Crystal, Space group, System, Functional, Density of states within about 0.4 eV of the Fermi energy [states/eV per atom]
Ga9Zn3Sr, P-1, "neutral missing gallium atom (v_Ga) (next to 8 Ga, 2 Sr and 2 Zn), 26-atom cell", DFT (r2SCAN), 0.335
W3NbS5Te3, P3m1, -, r2SCAN+D3(BJ), 0.266
AlSr, Cmcm, -, hybrid DFT (HSE06), 0.613
MoV10, C2/m, -, hybrid DFT (HSE06), 1.139